Simulation summary

the second transition state in the aqueous cleavage of the Ga-As bond of Ga(OH)2(H2O)-AsH2 (a cluster model of GaAs) by H3PO4, 3 further explicit waters, etchant at 1 mol/L, a path on which the metal first binds the new group; at this point: 2 H transfers by ωB97M-V/SMD//B3LYP-D4 => Wiberg index of the scissile Ga–As bond to the leaving group 0.82, intrinsic atomic orbital partial charge on the central gallium atom 1.13 e, leaving-arsenic IAO charge 0.13 e